According to DFT (PBEsol), ScGaAl2O6 [#164] has a lowest optical phonon frequency at Γ (imaginary shown as negative) of 114.1 cm^-1.

At the r2SCAN meta-GGA level, MnCo2Ge [#225] shows a lowest optical phonon frequency at Γ (imaginary shown as negative) of 222.7 cm^-1.